[DFT-r2SCAN] RuIrSn6 (P63/mmc): formation energy = 0.03 eV/atom
[r2SCAN+rVV10] GaHgAg3Te4 (P-43m): formation energy = -0.03 eV/atom